{"formula": "Ge3SiC", "sg": "C2/m", "case": "neutral C-on-Si antisite, 30-atom cell, from the pure elements", "xc": "PBEsol", "E_form [eV]": 0.87}
{"formula": "tetragonal Fe-Pt-Pd-Ni compound Fe₃PtPdNi₃", "sg": "P4mm", "case": "neutral Pt_Pd defect, 32-atom supercell, referenced to the pure elements", "xc": "r²SCAN", "E_form [eV]": -0.64}
{"formula": "Ti2NbAl9", "sg": "Immm", "case": "neutral Al vacancy (site 3 of 4), 36-atom cell, from the pure elements", "xc": "PET-OMAD-S (machine-learned potential)", "E_form [eV]": 2.37}
{"formula": "TiMo3Se2Te6", "sg": "P3m1", "case": "neutral Se vacancy (next to 3 Mo), 36-atom cell, from the pure elements", "xc": "r2SCAN+rVV10", "E_form [eV]": 3.36}
{"formula": "rhombohedral scandium chromium sulfide (ScCrS₃)", "sg": "R3̄", "case": "neutral V_Sc defect, 30-atom supercell, referenced to the pure elements", "xc": "r2SCAN+rVV10", "E_form [eV]": 7.54}
{"formula": "monoclinic Ca-Au-Cu compound Ca₆Au₅Cu", "sg": "C2/m", "case": "neutral Cu_Au defect (site 3 of 3), 36-atom supercell, referenced to the pure elements", "xc": "HSE06", "remark": "doubtful: it includes the strain energy of another functional's geometry", "E_form [eV]": 1.30}
{"formula": "tetragonal Sr-Rh-Ga compound SrRhGa₆", "sg": "P4/mmm", "case": "neutral Rhᵢ defect, 32-atom supercell, referenced to the pure elements", "xc": "PBEsol", "E_form [eV]": -0.67}
{"formula": "monoclinic La-Ni-Sn compound La₃Ni₈Sn", "sg": "Cm", "case": "neutral V_Ni defect (site 1 of 4), 36-atom supercell, referenced to the pure elements", "xc": "HSE06", "remark": "doubtful: it includes the strain energy of another functional's geometry", "E_form [eV]": -0.85}
{"formula": "Ge8SSe2Te5", "sg": "Pm", "case": "neutral Te-on-Se antisite (3-fold site), 32-atom cell, from the pure elements", "xc": "PBEsol", "E_form [eV]": 0.27}
{"formula": "triclinic Sb₆S₂Se₄Te₃", "sg": "P1", "case": "neutral V_S defect (site 1 of 2), 30-atom supercell, referenced to the pure elements", "xc": "r2SCAN+D3(BJ)", "E_form [eV]": 1.72}
{"formula": "cubic Mg-Ni-Ga compound Mg₃Ni₂Ga", "sg": "Fd3̄m", "case": "neutral V_Ga defect, 24-atom supercell, referenced to the pure elements", "xc": "r²SCAN", "E_form [eV]": 2.83}
{"formula": "CaCu2Zn9", "sg": "P6/mmm", "case": "neutral Cu vacancy, 36-atom cell, from the pure elements", "xc": "PET-OMAD-S (machine-learned potential)", "E_form [eV]": 0.83}
{"formula": "Pt3S2Se2Te2", "sg": "P3m1", "case": "neutral S vacancy (site 1 of 2), 36-atom cell, from the pure elements", "xc": "r2SCAN+D3(BJ)", "E_form [eV]": 1.66}
{"formula": "monoclinic La-Y-In compound La₅YIn₆", "sg": "C2/m", "case": "neutral V_La defect (site 1 of 3), 24-atom supercell, referenced to the pure elements", "xc": "PET-MAD-S 1.6 (machine-learned potential)", "E_form [eV]": 1.36}
{"formula": "SrNi2Si2", "sg": "I4/mmm", "case": "neutral Si-on-Ni antisite, 25-atom cell, from the pure elements", "xc": "r2SCAN+rVV10", "E_form [eV]": 0.60}
{"formula": "MgAg2TeSe4", "sg": "Imma", "case": "neutral Se-on-Ag antisite (site 1 of 2), 32-atom cell, from the pure elements", "xc": "MS-PBEl", "remark": "doubtful: it includes the strain energy of another functional's geometry", "E_form [eV]": 0.43}
{"formula": "triclinic In₃Al₃N₄P₂", "sg": "P1", "case": "neutral V_N defect (next to 1 Al), 24-atom supercell, referenced to the pure elements", "xc": "LDA", "remark": "doubtful: it includes the strain energy of another functional's geometry", "E_form [eV]": 2.74}
{"formula": "triclinic sodium gold lead selenide (NaAuPbSe₂)", "sg": "P1̄", "case": "neutral Seᵢ defect, 30-atom supercell, referenced to the pure elements", "xc": "SevenNet-l3i5 (machine-learned potential)", "E_form [eV]": 0.77}
{"formula": "Hf2PdAg3", "sg": "P4mm", "case": "neutral Ag-on-Hf antisite (next to 9 Ag and 1 Pd), 24-atom cell, from the pure elements", "xc": "PBEsol", "E_form [eV]": 0.72}
{"formula": "cubic lanthanum indium fluoride (LaInF₆)", "sg": "Fm3̄m", "case": "neutral La_In defect, 32-atom supercell, referenced to the pure elements", "xc": "r²SCAN", "E_form [eV]": -4.67}
{"formula": "cubic silver vanadium selenide (Ag₃VSe₄)", "sg": "P4̄3m", "case": "neutral Seᵢ defect, 32-atom supercell, referenced to the pure elements", "xc": "r2SCAN+D3(BJ)", "remark": "doubtful: this method may have relaxed the cell to another structure than the given one", "E_form [eV]": 1.01}
{"formula": "trigonal Cd₅ZnS₅Te", "sg": "P3m1", "case": "neutral V_S defect (site 2 of 5), 36-atom supercell, referenced to the pure elements", "xc": "r²SCAN", "E_form [eV]": 3.16}
{"formula": "rhombohedral Cd₇S₄Se₃", "sg": "R3m", "case": "neutral V_S defect (site 3 of 4), 42-atom supercell, referenced to the pure elements", "xc": "HSE06", "remark": "doubtful: it includes the strain energy of another functional's geometry", "E_form [eV]": 2.82}
{"formula": "Y2Cu2GeSn", "sg": "P3m1", "case": "neutral Sn vacancy, 24-atom cell, from the pure elements", "xc": "r2SCAN+SOC", "remark": "doubtful: it includes the strain energy of another functional's geometry", "E_form [eV]": 3.14}
{"formula": "tetragonal potassium silver copper fluoride (K₂AgCuF₆)", "sg": "I4/mmm", "case": "neutral V_F defect, 30-atom supercell, referenced to the pure elements", "xc": "PET-MAD-S 1.6 (machine-learned potential)", "E_form [eV]": 2.73}
{"formula": "Ca2Pd3Bi", "sg": "R-3m", "case": "neutral Pd-on-Bi antisite, 24-atom cell, from the pure elements", "xc": "HSE06", "remark": "doubtful: it includes the strain energy of another functional's geometry", "E_form [eV]": -0.40}
{"formula": "tetragonal Cr-Ag compound CrAg₈", "sg": "I4/mmm", "case": "neutral V_Ag defect (next to 10 Ag and 2 Cr), supercell of 27 atoms, under chromium-rich conditions", "xc": "MACE-MPA-0 (machine-learned potential)", "E_form [eV]": 1.07}
{"formula": "tetragonal Ba-Ag-Ga compound BaAgGa₃", "sg": "I4mm", "case": "neutral Ga_Ag defect, 25-atom supercell, referenced to the pure elements", "xc": "r2SCAN+D4+SOC", "E_form [eV]": -0.57}
{"formula": "trigonal zirconium cobalt selenide (Zr₆CoSe₂)", "sg": "P31m", "case": "neutral Seᵢ defect, 27-atom supercell, referenced to the pure elements", "xc": "PBEsol", "E_form [eV]": 1.93}
{"formula": "HgZn3S3Te", "sg": "R3m", "case": "neutral Zn vacancy (site 2 of 3), 32-atom cell, from the pure elements", "xc": "PET-OMat-S (machine-learned potential)", "E_form [eV]": 1.63}
{"formula": "monoclinic platinum copper telluride (PtCuTe₄)", "sg": "P2/m", "case": "neutral V_Cu defect, 48-atom supercell, referenced to the pure elements", "xc": "r²SCAN", "E_form [eV]": 0.67}
{"formula": "In3Sn5", "sg": "Pmmm", "case": "neutral Sn-on-In antisite (next to 2 In and 10 Sn), 32-atom cell, Sn-rich", "xc": "r²SCAN", "remark": "doubtful: it includes the strain energy of another functional's geometry", "E_form [eV]": 0.71}